Calculated properties

[r2SCAN] Sb substituting for Si at the Σ5 (310)[001] symmetric tilt grain boundary in fluorite NiSi2, substitutional at the most open Si site, one solute per 0.92 nm² (remark: not checked against measurements): segregation energy from a substitutional site in bulk NiSi2 (negative if bound) = -0.75 eV